{"formula": "Ir2MoTi3", "sg": "Cmmm", "xc": "r2SCAN+SOC", "formation energy [eV per atom]": -0.8}
{"formula": "Al3PtTiW", "sg": "Amm2", "xc": "PBEsol", "formation energy [eV per atom]": -0.5}
{"formula": "AlLaSe2", "sg": "P21", "xc": "r2SCAN", "formation energy [eV per atom]": -1.5}
{"formula": "MgCu2Sn", "sg": "P4/mmm", "xc": "r2SCAN", "formation energy [eV per atom]": 0.0}